CaPb2P2 (space group P63/mmc) / r²SCAN+rVV10 / monolayer ionization potential 4.10 eV / electron affinity (EA) of a single layer 2.71 eV / geometric thickness of one layer (without vdW radii) 6.47 Å / layer strain upon isolation from the bulk -0.3 % / center-to-center distance between adjacent layers in the bulk 10.48 Å / shortest interlayer contact 4.04 Å
sinoite (Si₂N₂O), F at the O position adjacent to a vacant O site / hybrid DFT (HSE06) / binding energy (> 0 is attractive) for (F_O-Va_O)³⁺ from F_O⁺ + Va_O²⁺ -0.90 eV / binding energy (> 0 is attractive) for (F_O-Va_O)⁺ from F_O⁺ + Va_O⁰ 0.02 eV / binding energy (> 0 is attractive) for (F_O-Va_O)⁻ from F_O⁻ + Va_O⁰ 0.11 eV / binding energy (> 0 is attractive) for (F_O-Va_O)²⁻ from F_O⁻ + Va_O⁻ -0.15 eV